DFT results

With LDA on PBEsol geometries, we obtain for randomly placed Al vacancies in cubic RuAl (space group Pm-3m) (11.8 per 100 lattice sites, i.e. 24% of the Al sublattice, ferromagnetic initialization) (remark: relaxed without spin) a N(E<sub>F</sub>) of 0.87 states/(eV atom).
Calculations on randomly placed S atoms on Si sites in orthorhombic NiSi (space group Pnma) (defect-to-lattice-site ratio 12.0:100, corresponding to 24% of the silicon positions) with DFT (PBEsol) yield a N(E<sub>F</sub>) of 0.42 states/(eV atom).
With DFT (PBEsol), we obtain for antisite disorder in ScSi (space group Cmcm) (long-range order parameter 0.75, where 1 is ordered and 0 random) (remark: the lattice partly rebuilt itself on relaxing; a cell changed shape, which a film might not allow; not fully relaxed) a N(E<sub>F</sub>) of 0.65 states/(eV atom) and an excess energy per atom over the defect-free crystal of 0.284 eV/atom.
Calculations on a-W<sub>54</sub>B<sub>36</sub>N<sub>10</sub> (from a melt-quench simulation) with r2SCAN on PBEsol geometries (remark: some light atoms bonded to each other; a learned potential made the glass) yield an electronic density of states at the Fermi energy of 0.37 states/(eV atom).
Calculations on randomly placed Ta atoms on W sites in cubic W (space group Im-3m) (12.0 defects per 100 lattice sites) with r2SCAN on PBEsol geometries yield a N(E<sub>F</sub>) of 0.34 states/(eV atom).
Calculations on randomly placed Sn atoms on Ir sites in cubic Ir (space group Fm-3m) (12.0 defects per 100 lattice sites) with DFT (PBEsol) yield a N(E<sub>F</sub>) of 0.89 states/(eV atom).
Calculations on a free-standing 0.77 nm diameter [110] nanowire of Ru2Al3 (space group I4/mmm) (15 atoms per repeat, as Al9Ru6) with PBEsol on rescaled r2SCAN geometries yield a N(E<sub>F</sub>) of 0.473 states/(eV atom).
With DFT (r2SCAN), we obtain for a free-standing 0.84 nm thick (100) film of orthorhombic Cu<sub>3</sub>Al (space group Pmmn) (a shorter than b, 4 atomic layers) a N(E<sub>F</sub>) of 0.337 states/(eV atom).
Calculations on randomly placed Zr atoms on Al sites in cubic NiAl (space group Pm-3m) (defect-to-lattice-site ratio 2.8:100, corresponding to 6% of the aluminum positions) with DFT (PBEsol) yield a N(E<sub>F</sub>) of 0.39 states/(eV atom).
With PBEsol + non-self-consistent spin-orbit coupling on rescaled r2SCAN geometries, we obtain for a free-standing 0.72 nm thick (10-10) film of hexagonal Re (space group P6<sub>3</sub>/mmc) (6-atomic-layer slab, Re-terminated on both sides with an unrelaxed first interlayer spacing of 0.80 Å) a N(E<sub>F</sub>) of 0.961 states/(eV atom).
Calculations on a free-standing 0.2 nm thick (100) film of cubic Nb<sub>3</sub>Al (space group Pm-3n) (1 atomic layer, Al/Nb termination on both faces) with RPBE on rescaled r2SCAN geometries (remark: functionals differ widely on its moments) yield a N(E<sub>F</sub>) of 1.42 states/(eV atom).
With RPBE on rescaled r2SCAN geometries, we obtain for a free-standing 2.95 nm thick (110) film of WSi2 (space group I4/mmm) (13 atomic layers) a N(E<sub>F</sub>) of 0.277 states/(eV atom).
With PBEsol on rescaled r2SCAN geometries, we obtain for a free-standing 2.95 nm thick (001) film of tetragonal NbAs (space group I4<sub>1</sub>md) (20 atomic layers thick, inequivalent surfaces, Nb-terminated top covered by an ordered fluorine overlayer at 8.3 atoms nm⁻²) a density of states at the Fermi energy per conductor atom of 0.270 states/(eV atom).
Calculations on a free-standing 1.15 nm diameter [100] nanowire of cubic OsSi (space group Pm-3m) (24-atom Os<sub>12</sub>Si<sub>12</sub> repeat unit) with RPBE on rescaled r2SCAN geometries (remark: run without spin, though it may be magnetic) yield a N(E<sub>F</sub>) of 0.682 states/(eV atom).
Calculations on randomly placed Y atoms on Si sites in orthorhombic YSi (space group Cmcm) (defect-to-lattice-site ratio 6.2:100, corresponding to 12% of the silicon positions) with DFT (PBEsol) yield a N(E<sub>F</sub>) of 0.68 states/(eV atom).
Calculations on randomly placed Mg atoms on Al sites in cubic Al (space group Fm-3m) (5.8 defects per 100 lattice sites) with LDA on PBEsol geometries yield a N(E<sub>F</sub>) of 0.40 states/(eV atom).
Calculations on a free-standing 0.99 nm diameter [100] nanowire of cubic TaN (space group Fm-3m) (32-atom Ta<sub>16</sub>N<sub>16</sub> repeat unit) with PBEsol + non-self-consistent spin-orbit coupling on rescaled r2SCAN geometries (remark: functionals differ widely on its moments) yield a N(E<sub>F</sub>) of 0.709 states/(eV atom).
Calculations on randomly placed Ti atoms on Al sites in cubic IrAl (space group Pm-3m) (defect-to-lattice-site ratio 6.1:100, corresponding to 12% of the aluminum positions) with DFT (PBEsol) (remark: a cell changed shape, which a film might not allow) yield a N(E<sub>F</sub>) of 0.29 states/(eV atom).
Calculations on antisite disorder in cubic PtAl<sub>2</sub> (space group Fm-3m) (degree of long-range order η = 0.74, 1 for perfect order, 0 for a random alloy) with LDA on PBEsol geometries yield a N(E<sub>F</sub>) of 0.38 states/(eV atom) and an excess energy per atom over the defect-free crystal of 0.208 eV/atom.
With LDA on PBEsol geometries, we obtain for randomly placed Ga atoms on Mo sites in cubic Mo (space group Im-3m) (3.0 defects per 100 lattice sites) a N(E<sub>F</sub>) of 0.57 states/(eV atom).
Calculations on a free-standing 0.58 nm diameter [001] nanowire of Ru2Si (space group Pnma) (15 atoms per repeat, as Ru10Si5) with PBEsol on rescaled r2SCAN geometries (remark: partly reconstructed from the ideal cut; functionals differ widely on its moments) yield a N(E<sub>F</sub>) of 0.979 states/(eV atom).
With DFT (PBEsol), we obtain for randomly placed Ga atoms on Ru sites in hexagonal Ru (space group P6<sub>3</sub>/mmc) (3.1 defects per 100 lattice sites) a N(E<sub>F</sub>) of 0.81 states/(eV atom).
Calculations on a free-standing 1.09 nm thick (112) film of tetragonal NbP (space group I4<sub>1</sub>md) (10 atomic layers thick, inequivalent surfaces, Nb-terminated top covered by an ordered chlorine overlayer at 3.4 atoms nm⁻²) with DFT (r2SCAN) (remark: magnetic here, unlike the bulk, perhaps spuriously; functionals differ widely on its moments) yield a density of states at the Fermi energy per conductor atom of 0.448 states/(eV atom).
With DFT (PBEsol), we obtain for randomly placed Rh atoms on Cu sites in cubic Cu (space group Fm-3m) (2.9 defects per 100 lattice sites) a N(E<sub>F</sub>) of 0.31 states/(eV atom).